Formula	Space group	Method	Result
ordered Zr0.5Hf0.5Si0.5Ge0.5	No. 25	PET-MAD-S 1.6 (machine-learned potential)	volume 18.4 Å³ per atom
calcium vanadium oxide Ca3VO4	No. 221	PBEsol	lattice constant a 4.628 Å; density 3.940 g/cm³; mean distance to the nearest neighbour 2.314 Å